compound, space group, system, method, remark, result
bare (001) face of GaAs with the β-type centered (4×4) reconstruction, -, "reaction SiH4(g) → SiH3* + H* (dissociative adsorption) at the two atoms of one dimer (bare As and bare As), the dimer is the middle one of its block, 1.28 nm² cell", HSE06-D3(BJ)//r2SCAN+rVV10, not checked against measurements; other bonds change too, "reaction energy with the separated reactants as the zero of energy, to the product 0.49 eV"
amorphous In-Ga-Zn oxide (In:Ga:Zn = 10:1:1), -, "O atom (bonded to 3 In and 1 Zn; 3.12 Å from the defect) at an O vacancy (charge 0; the missing O was bonded to 3 In; nearest metals In at 2.0 Å, In at 2.1 Å, In at 2.3 Å, In at 2.9 Å and Zn at 3.2 Å)", r2SCAN, not checked against measurements; a learned potential made the glass; it may ionize in a larger cell; with the core hole its sign may differ, "O 1s binding energy shift in the initial-state approximation, relative to the O mean in the pristine film -0.02 eV; O 1s binding energy shift without final-state effects, relative to the same atom in the absence of the defect -0.03 eV"
clean Ru(0001), -, "reaction Hacac → C5H7O2* + H* (by C-H scission; Hacac = acetylacetone (enol)), 1.01 nm² cell", optB88-vdW//r2SCAN+rVV10, not checked against measurements, reaction energy to the adsorbed products relative to the separated reactants (annealed surface) -2.28 eV
the reaction AlCl* + H* → Al* + HCl* on Mo(110), -, -, optB88-vdW//rev-vdW-DF2, this method puts whole depositions too far uphill, Δ_rE for separately adsorbed species 2.16 eV
bare RuAl(110), -, "Cl atom (bonded to Al and 2 Ru of the surface; one of 3 alike) of reacted SiMeCl3 (split into CH3Si (on Al and Ru) and 3 × Cl (on Al and Ru)), coverage 1.00 per nm²", r2SCAN+rVV10, other products may be lower, Cl–Al bond length to the surface 2.42 Å; minimum Cl–Ru bond distance to the substrate 2.49 Å; longest Cl–Ru bond length to the surface 2.50 Å; perpendicular height above the outermost heavy atom of the adsorbate-free substrate 2.0 Å
amorphous Al2O3 with 7.2×10¹⁴ OH/cm², -, "reaction InMe3 → InC2H6* + CH3* (InMe3 = trimethylindium), 1.11 nm² cell", optB88-vdW//r2SCAN+rVV10, r2SCAN+rVV10 missed its lab check on barriers; one patch of a glass that a learned potential made; the slab has a lower form, ΔE_TS (vs. separated reactants) -0.88 eV
OH-covered amorphous SiO2 (4.1 nm⁻²), -, "etch step (*O)2SiF2 + H2O(g) → (*O)SiF2(OH) + *OH (H2O breaking the Si-O back bond; once the site has reacted with 1 HF), at a site where one Si atom starts bonded to F at 1.57, F at 1.58, O at 1.59, O at 1.61 Å, 1.45 nm² cell", r2SCAN+rVV10, "one patch of a glass that a learned potential made; one site of one small amorphous model; the surface is metastable, as it has a lower form", "Si-O separation at the saddle point (bond formed in the reaction) 1.70 Å; O-H separation at the saddle point (bond formed in the reaction) 1.21 Å; interatomic O-H distance in the activated complex (bond cleaved by the reaction) 1.20 Å; interatomic Si-O distance in the activated complex (bond cleaved by the reaction) 1.97 Å; ω_imag at the TS, lower bound on its absolute value 1095 cm^-1"
amorphous TiO2 with 4.1×10¹⁴ OH/cm², -, "tricarbonyl(trimethylenemethane)ruthenium adsorbed on a full inhibitor layer of acetylacetone (enol) (bound by Hacac + OH* → C5H7O2* + H2O; 2.0 per nm²), 1.46 nm² cell", ωB97M-V//r2SCAN+rVV10, not checked against measurements; one patch of a glass that a learned potential made, molecular adsorption energy (negative if bound) -0.88 eV
tetragonal P42/nmc HfO2 with Y substituting 6.25% of the cation sites and charge-compensating vacancies on 1.56% of the O sites, -, "clamped to the polar phase's (111) plane at -1% biaxial strain, in its own lowest orientation, one quasi-random Hf30Y2O63 cell", HSE06 on r2SCAN+rVV10 geometries, "not checked against measurements; the tetragonal cell is distorted, and is tetragonal only on average", calculated band-gap energy (counting any defect levels) 6.16 eV
diamond cubic silicon, #227, "complex formed by substitutional Au and an O interstitial defect, charge 0, spin 1/2, about Cs symmetry, nucleus: Si with 3 Si at 2.33 to 2.36 Å and 1 Au at 2.42 Å, with the most spin, mean of 2 alike", r2SCAN on HSE06 geometries, -, spin-up minus spin-down electron count in the atom's Voronoi cell 0.175 electrons
WC, P-6m2, "randomly placed O atoms on C sites, 2.9 per 100 lattice sites, or 6% of the C sites", PBEsol, -, volumetric mass density 15.8 g/cm^3; ΔV/V_0 vs. the defect-free crystal with equal site count (uncertainty ≥ 0.5 percentage points) -0.1 %
TaNiB, Cmcm, "r2SCAN structure, axes c < a < b", LAK + Boltzmann transport with a constant mean free path, not checked against measurements, "orbital contribution to the transverse MR ratio (3-axis avg., B·λ = 100 T·nm) 1.3 %; orbital contribution to the transverse MR ratio (3-axis avg., B·λ = 1000 T·nm) 46 %; relative resistivity change from orbital motion in a longitudinal magnetic field, averaged over three axes at Bℓ = 100 T nm 0.52 %; relative resistivity change from orbital motion in a longitudinal magnetic field, averaged over three axes at Bℓ = 1000 T nm 12 %"
Rh grown pseudomorphically on Nb(100), -, -, RPBE, the same calculation in r2SCAN+rVV10 missed its lab check on wetting, "formation energy per atom of monolayer 1 relative to the unstrained bulk metal (negative = wetting) -1.29 eV; energy per atom to add ML 2, referenced to strain-free bulk metal 0.60 eV; energy per atom to add ML 3, referenced to strain-free bulk metal 0.19 eV; change in surface energy on adding the first monolayer, relative to the bulk metal -1.87 J m-2; monolayer binding energy per adatom, relative to atoms in vacuum, for the first ML (> 0 if bound) 6.28 eV; ΔE_bury per atom (first ML beneath one substrate layer) 0.88 eV"
iron, #229, "H hopping between interstitial positions, ferromagnetic, at the highest saddle for diffusion in three dimensions, H next to 5 Fe", RPBE, -, shortest H-Fe interatomic distance 1.62 Å; distance between the H atom and the closest Fe site of the perfect lattice 1.48 Å; site-to-site distance d for the H jump 1.01 Å
free pair of neutral tungsten and thallium atoms, -, "lowest electronic state found, relative to the separate atoms", scalar-relativistic r2SCAN, not checked against measurements, E_int at R = 1 Å 339.3 eV; E_int at R = 1.1 Å 216.2 eV
O vacancy near the (0001)-oriented 4H-SiC/Al2O3 interface, -, "3.1 Å into the amorphous Al2O3 from interface 2, the C face, (000-1), of 4H-SiC against Al2O3, at a site bonded to 3 Al", HSE06, one site in one model; shallow levels aren't counted; a nearby site is lower; a lower state of another sort isn't counted; a lower structure may be missing, favored charge state with the Fermi energy at the 4H-SiC VBM 2 e; stable charge state at the CBM of 4H-SiC 0.00 e